Calculated properties

- Ta<sub>2</sub>MnFeRu<sub>4</sub> (space group I4/mmm, #139): DFT (PBEsol) (remark: doubtful: the cell and its end members may not have kept one structure) mixing enthalpy with respect to P4/mmm TaMnRu<sub>2</sub> and P4/mmm TaFeRu<sub>2</sub> 21.08 meV/atom